Calculated properties

[r²SCAN] ordered Ga0.4Al0.6P (No. 160), at 2 GPa: atomic volume = 20.0 Å3/atom
[r²SCAN] TaW3 (No. 40): λ = 0.570, electron mean free path (EMFP) at 300 K = 4.308 nm